Calculations on Kr [Fm-3m] with r2SCAN+D3(BJ) yield a volume of 46.3 Å³ per atom.
With GGA-PBEsol, we obtain for Pb5CoGd [#123] a volume of 25.4 Å³ per atom.
With HSE06 hybrid DFT, we obtain for Cu3CoTa4Nb4Ti4 [#215] (remark: doubtful: the cells may be in different spin or electronic states, so their differences needn't come from the stated change) a volume of 16.2 Å³ per atom.
With GGA-PBEsol, we obtain for Y4CSn2 [#139] a volume of 25.3 Å³ per atom.